{"formula": "Al5As4Sb", "sg": "Cm", "case": "Si incorporated on the As sublattice (Si(As)) (site 2 of 2), 1 in 12", "xc": "PET-OMat-S (machine-learned potential)", "energy of substitution [eV]": 1.63}